Calculated properties

formula  symmetry  system  method  result
Mg2Zn3CdS2Se4  P1  biaxially strained by -4.5% in the (100) plane, cell otherwise fixed  HSE06  calculated bandgap 3.05 eV
Ga3In2N4Sb  Cm  -  r2SCAN  crystal density 6.581 g/cm^3; mean distance to the closest neighbouring atom 2.067 Å; lattice parameter along the a axis 11.41 Å; b-axis lattice constant 3.495 Å; unit-cell edge length c 8.766 Å; conventional unit cell angle β 117.1 degrees